Calculated properties

Compound; System; Functional; Result
Ni_Ir defect 2.3 Å beneath the Al/Ir-terminated (110) surface of IrAl; -; rev-vdW-DF2; "height of Ni relative to the top atomic plane of the clean surface -2.35 angstrom; off-center displacement of Ni 0.00 angstrom; distance from the nickel atom to its nearest aluminum neighbor 2.51 angstrom; distance from the nickel atom to its nearest iridium neighbor 2.96 angstrom; QTAIM charge of Ni -0.73 e; maximum displacement of the host atoms 0.03 angstrom"
Ni substituting for one Ta atom at a depth of 4.0 Å in Al-terminated Al₃Ta(110); -; rev-vdW-DF2; "height of Ni relative to the top atomic plane of the clean surface -3.57 angstrom; off-center displacement of Ni 0.41 angstrom; distance from the nickel atom to its nearest aluminum neighbor 2.57 angstrom; QTAIM charge of Ni -1.15 e; maximum displacement of the host atoms 0.12 angstrom"
Ni in place of one Si atom 4.2 Å below the Si-terminated MnP-type RhSi(011) surface; axes b < a < c; rev-vdW-DF2; "height of Ni relative to the top atomic plane of the clean surface -4.25 angstrom; off-center displacement of Ni 0.23 angstrom; distance from the nickel atom to its nearest silicon neighbor 2.38 angstrom; distance from the nickel atom to its nearest rhodium neighbor 2.51 angstrom; QTAIM charge of Ni -0.07 e; maximum displacement of the host atoms 0.28 angstrom"
Ni in place of one Si atom 4.9 Å below the Ni/Si-terminated NiSi(111) surface; axis convention b < a < c; rev-vdW-DF2; "height of Ni relative to the top atomic plane of the clean surface -4.82 angstrom; off-center displacement of Ni 0.21 angstrom; distance from the nickel atom to its nearest silicon neighbor 2.38 angstrom; distance from the Ni atom to its nearest Ni neighbor 2.44 angstrom; QTAIM charge of Ni -0.10 e; maximum displacement of the host atoms 0.25 angstrom"
Ni_Sc defect 0.2 Å beneath the Al/Sc-terminated (111) surface of Al₃Sc; -; rev-vdW-DF2; "height of Ni relative to the top atomic plane of the clean surface -0.67 angstrom; off-center displacement of Ni 0.71 angstrom; distance from the nickel atom to its nearest aluminum neighbor 2.40 angstrom; QTAIM charge of Ni -1.73 e; maximum displacement of the host atoms 0.18 angstrom"
Ni in place of one Si atom 4.4 Å below the Co/Si-terminated CoSi(100) surface; -; rev-vdW-DF2; "height of Ni relative to the top atomic plane of the clean surface -4.39 angstrom; off-center displacement of Ni 0.06 angstrom; distance from the nickel atom to its nearest cobalt neighbor 2.44 angstrom; distance from the nickel atom to its nearest silicon neighbor 2.57 angstrom; QTAIM charge of Ni -0.10 e; maximum displacement of the host atoms 0.18 angstrom"
substitutional Ni at a site 5.4 Å below the Cu(100) surface; -; rev-vdW-DF2; "height of Ni relative to the top atomic plane of the clean surface -5.37 angstrom; off-center displacement of Ni 0.01 angstrom; distance from the nickel atom to its nearest copper neighbor 2.54 angstrom; QTAIM charge of Ni -0.08 e; maximum displacement of the host atoms 0.02 angstrom"
Ni in place of one Si atom 3.0 Å below the Si-terminated NiSi2(111) surface; -; rev-vdW-DF2; "height of Ni relative to the top atomic plane of the clean surface -3.04 angstrom; off-center displacement of Ni 0.01 angstrom; distance from the Ni atom to its nearest Ni neighbor 2.48 angstrom; distance from the nickel atom to its nearest silicon neighbor 2.57 angstrom; QTAIM charge of Ni -0.09 e; maximum displacement of the host atoms 0.21 angstrom"
stepped Ru(101̄5) with one Ru atom at a depth of 2.3 Å replaced by Ni; -; rev-vdW-DF2; "height of Ni relative to the top atomic plane of the clean surface -2.36 angstrom; off-center displacement of Ni 0.07 angstrom; distance from the nickel atom to its nearest ruthenium neighbor 2.54 angstrom; QTAIM charge of Ni 0.04 e; maximum displacement of the host atoms 0.08 angstrom"
Ni substituting for one Mo atom at a depth of 2.4 Å in Si-terminated Mo₃Si(110); -; rev-vdW-DF2; "height of Ni relative to the top atomic plane of the clean surface -2.49 angstrom; off-center displacement of Ni 0.16 angstrom; distance from the nickel atom to its nearest silicon neighbor 2.37 angstrom; distance from the nickel atom to its nearest molybdenum neighbor 2.50 angstrom; QTAIM charge of Ni -0.31 e; maximum displacement of the host atoms 0.32 angstrom"
substitutional Ni atom in the top layer of Pt(111); -; rev-vdW-DF2; "height of Ni relative to the top atomic plane of the clean surface -0.15 angstrom; off-center displacement of Ni 0.15 angstrom; distance from the nickel atom to its nearest platinum neighbor 2.66 angstrom; QTAIM charge of Ni 0.36 e; maximum displacement of the host atoms 0.03 angstrom"
Ni in place of one W atom 5.1 Å below the Si-terminated tetragonal WSi2(112) surface; -; rev-vdW-DF2; "height of Ni relative to the top atomic plane of the clean surface -5.18 angstrom; off-center displacement of Ni 0.07 angstrom; distance from the nickel atom to its nearest silicon neighbor 2.55 angstrom; QTAIM charge of Ni -0.16 e; maximum displacement of the host atoms 0.13 angstrom"
Ni in place of one Si atom 3.5 Å below the Ni-terminated δ-Ni2Si(100) surface; axis convention b < a < c; rev-vdW-DF2; "height of Ni relative to the top atomic plane of the clean surface -3.80 angstrom; off-center displacement of Ni 0.29 angstrom; distance from the Ni atom to its nearest Ni neighbor 2.36 angstrom; distance from the nickel atom to its nearest silicon neighbor 2.82 angstrom; QTAIM charge of Ni -0.05 e; maximum displacement of the host atoms 0.27 angstrom"
substitutional Ni at a site 4.0 Å below the Rh(110) surface; -; rev-vdW-DF2; "height of Ni relative to the top atomic plane of the clean surface -3.96 angstrom; off-center displacement of Ni 0.01 angstrom; distance from the nickel atom to its nearest rhodium neighbor 2.64 angstrom; QTAIM charge of Ni 0.19 e; maximum displacement of the host atoms 0.05 angstrom"
substitutional Ni on one Si site 1.9 Å below the Si-terminated NbSi₂(101̄2) surface; -; rev-vdW-DF2; "height of Ni relative to the top atomic plane of the clean surface -2.03 angstrom; off-center displacement of Ni 0.15 angstrom; distance from the nickel atom to its nearest silicon neighbor 2.36 angstrom; distance from the nickel atom to its nearest niobium neighbor 2.63 angstrom; QTAIM charge of Ni -0.54 e; maximum displacement of the host atoms 0.30 angstrom"
nickel replacing one aluminum atom 4.2 Å beneath the NiAl(110) surface terminated by aluminum and nickel; -; rev-vdW-DF2; "height of Ni relative to the top atomic plane of the clean surface -4.20 angstrom; off-center displacement of Ni 0.03 angstrom; distance from the Ni atom to its nearest Ni neighbor 2.51 angstrom; distance from the nickel atom to its nearest aluminum neighbor 2.78 angstrom; QTAIM charge of Ni -0.23 e; maximum displacement of the host atoms 0.09 angstrom"